RuPt2CuAl2 (P-4m2), neutral Ru vacancy, 24-atom cell by HSE06 → N(E) within ~0.4 eV of EF 0.465 states/eV per atom
Zn₃Ag₉La (P1̄), Mg substitutional on Ag (10-fold site), 1/18 substitution by r2SCAN → substitution energy E_sub -0.23 eV
AlHf₄C₂Se (P6̄m2), neutral missing Al atom, periodic cell with 32 atoms by r2SCAN → N(E) within ~0.4 eV of EF 0.294 states/eV per atom
Ir₂Mo(100) surface (Pnma), 7.1 Å slab by r2SCAN+SOC → E_vac − EF 4.97 eV